Within AMSET (on r²SCAN's bands), monoclinic Zn<sub>2</sub>TeO<sub>5</sub> in C2/c, no. 15 is found to have a photodiode electron mobility μ<sub>n</sub> of 99.9 cm² V⁻¹ s⁻¹ and a hole mobility in the photodiode of 3.0 cm² V⁻¹ s⁻¹.

tetragonal K<sub>2</sub>MgGeTe<sub>4</sub> in I-42m, no. 121 was studied in AMSET (on HSE06's bands), where its photodiode electron mobility μ<sub>n</sub> equals 48.2 cm² V⁻¹ s⁻¹ and its hole mobility in the photodiode equals 13.0 cm² V⁻¹ s⁻¹.

beta-Hf<sub>2</sub>O(PO<sub>4</sub>)<sub>2</sub> (wavelength: 248, thickness: 2000, diameter: 80, bias: 5, gap: HSE06, bands: semilocal) was studied in AMSET (on r²SCAN's bands), where its photodiode electron mobility μ<sub>n</sub> equals 6.7 cm² V⁻¹ s⁻¹ and its hole mobility in the photodiode equals 3.5 cm² V⁻¹ s⁻¹.

Within AMSET (on r²SCAN's bands), Li8CeO6 in R-3 (wavelength: 210, thickness: 2000, diameter: 80, bias: 5, gap: HSE06, bands: semilocal) is found to have a photodiode electron mobility μ<sub>n</sub> of 0.0 cm² V⁻¹ s⁻¹ and a hole mobility in the photodiode of 3.4 cm² V⁻¹ s⁻¹.

Within AMSET (on r²SCAN's bands), rhombohedral MgHfO<sub>3</sub> in R-3, no. 148 (wavelength: 213, thickness: 1200, diameter: 40, bias: 3, gap: HSE06, bands: semilocal, hole mobility: 2) (remark: with an input set by hand) is found to have a photodiode electron mobility μ<sub>n</sub> of 9.3 cm² V⁻¹ s⁻¹.

cubic RhSbS in P2<sub>1</sub>3, no. 198 was studied in AMSET (on r²SCAN's bands), where its photodiode electron mobility μ<sub>n</sub> equals 29.8 cm² V⁻¹ s⁻¹ and its hole mobility in the photodiode equals 263.9 cm² V⁻¹ s⁻¹.

Within AMSET (on r²SCAN's bands), Bi2GeO5 in Cmc21 is found to have a photodiode electron mobility μ<sub>n</sub> of 18.8 cm² V⁻¹ s⁻¹ and a hole mobility in the photodiode of 2.9 cm² V⁻¹ s⁻¹.

tetragonal Cu<sub>2</sub>S (wavelength: 530, thickness: 500, diameter: 5, bias: 0, gap: HSE06, bands: semilocal, hole mobility: 2.7) was studied in AMSET (on r²SCAN's bands) (remark: with an input set by hand), where its photodiode electron mobility μ<sub>n</sub> equals 604.1 cm² V⁻¹ s⁻¹.

rhombohedral Cd<sub>4</sub>ZnTe<sub>5</sub> in R3m, no. 160 was studied in AMSET (on HSE06's bands), where its photodiode electron mobility μ<sub>n</sub> equals 541.7 cm² V⁻¹ s⁻¹ and its hole mobility in the photodiode equals 70.0 cm² V⁻¹ s⁻¹.

Within AMSET (on HSE06's bands), rhombohedral MgHgTe<sub>2</sub> in R3m, no. 160 (wavelength: 355, thickness: 2000, diameter: 80, bias: 5, gap: HSE06, bands: hse06) is found to have a photodiode electron mobility μ<sub>n</sub> of 630.0 cm² V⁻¹ s⁻¹ and a hole mobility in the photodiode of 83.5 cm² V⁻¹ s⁻¹.

BaBi2O4 in C2/m was studied in AMSET (on r²SCAN's bands), where its photodiode electron mobility μ<sub>n</sub> equals 7.0 cm² V⁻¹ s⁻¹ and its hole mobility in the photodiode equals 4.1 cm² V⁻¹ s⁻¹.

rhombohedral PbS<sub>2</sub> in R-3m, no. 166 was studied in AMSET (on r²SCAN's bands), where its photodiode electron mobility μ<sub>n</sub> equals 125.6 cm² V⁻¹ s⁻¹ and its hole mobility in the photodiode equals 16.8 cm² V⁻¹ s⁻¹.